Computed values

When SnSrGeO₅ (C2/c) is calculated with DFT-HSE06, the calculated electronic band gap is 4.3 eV. When K₃LiS₂O₈ (P3̄m1) is calculated with DFT-r2SCAN, the E_f is -2.0 eV atom⁻¹. When CuBaSi₂As₃ (P2₁/m) is calculated with r2SCAN+rVV10, the E_f is -0.5 eV atom⁻¹. We ran Boltzmann equation in r2SCAN, with Sr's mass set to 137.3 on Ba3SrB8S16 (P422) (temperature: 300, mass of: Sr, mass: 137.3) and found that its relative weight of four-phonon processes in the scattering of heat-conducting phonons at 300 K after changing the mass of one atomic species (r2SCAN Boltzmann transport) is 6 % and its phonon MFP at 50% κL accumulation at 300 K from the r2SCAN BTE with the atomic mass of one element modified is 18.2 nm.